Computed values

Compound, Symmetry, System, Method, Remark, Result, observed
LiAgGeO3, No. 19, -, PBEsol+D3(BJ), doubtful: it includes the strain energy of another functional's geometry, energy of formation -1.38 eV/atom, -
zircon-type hafnium silicate, -, -, r²SCAN, -, lattice constant a 6.582 Å; lattice constant c 5.972 Å; density 6.947 g/cm³; mean distance to the nearest neighbour 1.705 Å; shortest distance from Hf to its first shell of neighbours 2.117 Å; longest distance from Hf to its first shell of neighbours 2.264 Å, "a = 6.573, c = 5.964 Å (hafnon), density = 7 g/cm³ (hafnon, zircon type)"
LiBaN, No. 131, -, DFT-LDA, without LO-TO splitting, top optical phonon 581 cm-1, -
BaGeAs2O8, C2/m, -, GW (G0W0 from HSE06), -, calculated band gap 6.49 eV, -
Mg2Y2ZnAu3, No. 107, -, PET-MAD-S 1.6 (machine-learned potential), -, elastic constant C44 32.39 GPa; Poisson's ratio (Hill average) 0.331; longitudinal speed of sound in a polycrystal 3.442 km/s; transverse speed of sound in a polycrystal 1.731 km/s; elastic Debye temperature 211.5 K, -
Pt3Au2Cu, No. 164, -, HSE, -, energy of formation -0.07 eV/atom, -
NbMoAl6, No. 123, -, r²SCAN, -, density of states within about 0.2 eV of the Fermi level 0.420 states/eV per atom, -
Al2NiSi, No. 194, -, r²SCAN, -, density 4.208 g/cm³; mean distance to the nearest neighbour 2.425 Å; lattice constant a 4.129 Å; lattice constant c 7.523 Å; mean distance from the Al site to its 11 nearest neighbours 2.664 Å, -
ordered Rb0.5Li2.5H2At, No. 21, -, GGA-PBEsol, -, energy of formation -0.54 eV/atom, -
PbSnSeS, Pmm2, +2% biaxial strain in the (100) plane, r²SCAN, -, volume 28.1 Å³/atom, -
Mg3BN3, P63/mmc, +3% uniaxial strain along [1-100], GGA-PBEsol, doubtful, mean electronic relative permittivity 4.260; long-wavelength refractive index (mean over directions) 2.064, -
NiAuIn, Imma, -, MACE-MPA-0 (machine-learned potential), -, volume 19.0 Å³/atom, -